Simulation summary

| crystal | space group | functional | result |
|---|---|---|---|
| rhombohedral Y₄PdAg₂Al | R3̄m, no. 166 | r²SCAN | plasma energy 3.86 eV; RMS Fermi velocity 4.58 ×10⁵ m/s; ρλ 15.7 ×10⁻¹⁶ Ω m²; minimum plasma energy ħω_p 3.54 eV; largest intraband plasma frequency 4.02 eV; ρ0λ along the best axis 14.7 ×10⁻¹⁶ Ω m² |
| orthorhombic Y₆ZnGa₂ | Immm, no. 71 | r²SCAN | 450 nm reflectance 47 %; 550 nm reflectance 51 %; 633 nm reflectance 51 %; 650 nm reflectance 51 % |
| tetragonal Tl₂Ra₂Cu₂HgO₈ | I4mm, no. 107 | r²SCAN | electron band mass 1.30 m₀ |
| trigonal La₂Co₄GaAl | P3̄m1, no. 164 | r²SCAN | spectral extent of optical hyperbolicity 0.00 eV; mean imaginary part of the interband dielectric function from 800 to 2500 nm 34 |